crystal  space group  system  method  remark  result  experiment
Ti2RuAl3  P6_3/mmc  neutral vacant Ti site (Va_{Ti}), 36-atom supercell, elemental reference states  hybrid DFT (HSE06)  doubtful: it includes the strain energy of another functional's geometry  formation energy 2.5 eV  -
Sn4BiTe5  I4/m  (110) surface, 7.0 Å film  BEEF-vdW  -  E_vac − EF 3.9 eV  -
TaW2Mo4  I4mm  (110) surface, 11.1 Å film  DFT (PBEsol)  -  E_vac − EF 4.7 eV  -
CaAuZn2  Cmcm  (001) face, 10.2 Å thick layer  DFT-LDA  doubtful  DOS within ~0.2 eV of EF 0.496 states/eV per atom  -
Sc2Co3Al  P6_3/mmc  (10-10) face, 4.3 Å thick layer  DFT (r2SCAN)  -  DOS within ~0.2 eV of EF 0.715 states/eV per atom; near-EF spin polarization -21.30 %; maximum local spin moment 1.885 Bohr magnetons  -
Pb4Sn2Se5Te  P3m1  Sb at the Pb position (Sb_{Pb}) (site 1 of 4), site fraction 1/12  r2SCAN+rVV10  doubtful: it includes the strain energy of another functional's geometry  substitutional energy 1.6 eV  -
ScRuPtSn  I-4m2  (100) face, 4.3 Å thick layer  optB88-vdW  -  DOS within ~0.2 eV of EF 0.360 states/eV per atom  -
In2Ga5P6As  P1  Pb substituting for In (next to 2 As and 2 P), 1 in 4  DFT (r2SCAN)  -  unit-cell parameter a 3.963 angstrom; cell parameter along the b axis 8.966 angstrom; c lattice constant 9.791 angstrom; mean dopant-site bond length (CN = 4) 2.702 angstrom; atomic volume change ΔΩ/Ω0 1.581 %  -
La3NiIn5  P31m  neutral Ni antisite on the In site (Ni_{In}) (9-fold site), 27-atom host supercell  HISS  -  DOS within ~0.4 eV of EF 0.385 states/eV per atom  -
ZnAl2SnO6  R3  neutral vacant Al site (Va_{Al}) (site 1 of 2), 40-atom host supercell  PBEsol+SOC  -  cell spin magnetic moment 2.998 Bohr magnetons; maximum local spin moment 0.370 Bohr magnetons; largest single-atom μ_orb (magnitude) 0.009 Bohr magnetons  -
MgRhSi2  Cmcm  (010) face, 8.9 Å thick layer  v2-sregTM  -  E_vac − EF 3.6 eV  -
NiZn2Al6  P-62m  (10-10) surface, 11.9 Å film  DFT (r2SCAN)  -  surface energy 1.0 J/m²  -
BaPt2As2  I4/mmm  -  DFT (r2SCAN)  -  enthalpy of formation -0.9 eV atom⁻¹  -
Fe2Pt3  Fdd2  -  MEAM (force field)  -  cell volume per atom 14 Å³ per atom  -
La3Rh9B2Sb  P-3m1  -  r2SCAN+SOC  -  DOS within ~0.4 eV of EF 0.653 states/eV per atom  -
A15 V3Sn  -  Ti at the vanadium position (Ti_{V}), site fraction 1/24  DFT (r2SCAN)  -  substitutional energy -0.1 eV  -
Zr5Te6  P-3m1  Br substituting for Te (site 3 of 3), 1 in 18  r2SCAN+SOC  -  DOS within ~0.4 eV of EF 0.554 states/eV per atom  -
HfZr2Pt4Sb4  I-42m  neutral vacant Sb site (Va_{Sb}) (4-fold site), 33-atom host supercell  AM05  -  theoretical HOMO-LUMO gap 0.000 eV  -
In2SeS  -  2D sheet  DFT-LDA  -  ionization potential 6.3 eV  -
Y21Se13Cl  P3  -  r2SCAN+rVV10  -  DOS within ~0.4 eV of EF 0.659 states/eV per atom  -
cubic GaP  -  Bi at the P position (Bi_{P}), site fraction 1/16  r2SCAN+SOC  -  theoretical max. energy gap near EF 1.311 eV; theoretical HOMO-LUMO gap 1.311 eV  GaP (F-43m): band gap 2.24 eV (p-type)
HfTiMoPd  P4mm  -  PET-OMAD-S (machine-learned potential)  -  enthalpy of formation -0.4 eV atom⁻¹  -
TaNb2  I4/mmm  (001) surface, 4.9 Å film  hybrid DFT (HSE06)  -  theoretical band gap 0.0 eV  -
CoCu2Al4  R-3m  neutral Al antisite on the Cu site (Al_{Cu}), 28-atom host supercell  DFT (r2SCAN)  -  DOS within ~0.4 eV of EF 0.388 states/eV per atom; near-EF spin polarization -23.99 %; cell spin magnetic moment 3.573 Bohr magnetons; maximum local spin moment 1.044 Bohr magnetons  -